Calculated properties

DFT (PBEsol) predicts that the (010) surface plane of AlNbO$_4$ (aluminum niobate) in Pbcn (5.6 Å thick layer) has a γ$_{surf}$ of 0.81 J m⁻².